Calculated properties

clean Si₀.₅Ge₀.₅(100)-p(2×2) surface with buckled dimers, recoil ejection of Ge from the surface, outward normal kick of 9.73 eV, Ge site with 3 Ge-Ge and 1 Ge-Si bonds to the surface, 1.50 Å down from the uppermost atom, 1.22 nm² surface cell at 0 K, one trajectory / r2SCAN molecular dynamics / force pulling the Ge back (at 10.19 fs): 2.83 eV/Å / force pulling the Ge back (at 21.73 fs): 2.95 eV/Å / force pulling the Ge back (at 34.34 fs): 1.93 eV/Å / force pulling the Ge back (at 45.49 fs): 1.26 eV/Å / force pulling the Ge back (at 59.56 fs): 1.60 eV/Å / force pulling the Ge back (at 74.88 fs): 1.95 eV/Å
amorphous In-Ga oxide (In:Ga = 2:1), O atom (bonded to 3 In at 2.03 to 2.09 Å), defect-free, quenched sample 5 / r2SCAN meta-GGA (remark: such values missed their lab check; a learned potential made the glass) / quadrupole coupling C_Q of ¹⁷O: 5.62 MHz / field-gradient asymmetry η: 0.09
Re diffusion along the Σ5 (310)[001] symmetric tilt grain boundary in bcc Mo / DFT (PBEsol) (remark: the same calculation in r2SCAN missed its lab check) / segregation energy from its most stable site in bulk Mo (negative if bound): -0.16 eV
anatase TiO2 with 1 In for Ti and 1 interstitial Li in 16 formula units, lowest arrangement found, stress-free, space group Pm / r2SCAN+rVV10 (remark: not checked against measurements) / mean bond length of In: 2.101 Å / effective coordination number of In: 5.8 / mean bond length of Ti: 1.948 Å / effective coordination number of Ti: 5.9 / mean bond length of Li: 1.932 Å / effective coordination number of Li: 4.5
a bilayer of ZrSSe (S-Zr-Se from the bottom) on SnS2 midway between AbC AbC and AbC BcA stacking, sites lettered from the bottom, anions in capitals, strained to a common lattice / DFT-LDA (remark: not checked against measurements) / energy relative to AbC AbC stacking: 28.77 meV per unit cell / interlayer spacing between the facing atomic planes: 2.935 Å / electrostatic potential step (vacuum above minus below): -22.7 mV
α-cristobalite SiO2(101) with 4.9 single silanols per nm², Sb atom (in C2H5OSb; bonded to O, and to O of the surface) of the adsorbed product of the step O-Sb(OEt)2* + H → O-Sb(OEt)* + EtOH (earlier: Sb(OEt)3 binds at O-H and loses OEt as EtOH), coverage 0.61 per nm² / HSE06 ΔSCF on r2SCAN+rVV10 geometries (remark: its lab check passed, but had no case like this; its calibration, in a metal, may not carry over; the product may have lower forms; less sure, as electrons probably drifted into a level that the hole pulls down; about the mean of a spin-split line) / core-level Sb 3d5/2 binding energy (from the vacuum level of the adsorbate-free surface, calibrated to one measured line): 535.76 eV
reaction of [Zn(H₂O)₆]²⁺ with C₅H₁₀NO₂S⁻ in water to give [Zn(C₅H₁₀NO₂S)(H₂O)₃]⁺ and 3 H₂O, ligand, in any protonation state: L-methioninate / r2SCAN-D4/SMD//B3LYP-D4 with no outer waters (remark: the same calculation in ωB97M-V/SMD missed its lab check; the method's mean absolute error on like measurements is 10.1 log units) / log10 of the binding constant at 25 °C: 14.4
cleavage of the Si–N bond of the silicon nitride cluster model Si(OH)₃-NHSiH₃ by HF in aqueous solution, 1 additional explicit water molecule(s), etchant 1 mol/L, associative pathway / ωB97M-V/SMD//B3LYP-D4 (remark: this method missed its lab check) / Gibbs energy of the reactant complex relative to the separated reactants (25 °C): 23.3 kJ/mol / Gibbs energy of the first transition state relative to the separated reactants (Si-F forms, 25 °C): 61.7 kJ/mol / Gibbs energy of the intermediate relative to the separated reactants (adduct, 25 °C): -18.3 kJ/mol / Gibbs energy of the second transition state relative to the separated reactants (Si-N breaks, 25 °C): -14.3 kJ/mol / Gibbs energy of the product complex relative to the separated reactants (25 °C): -36.1 kJ/mol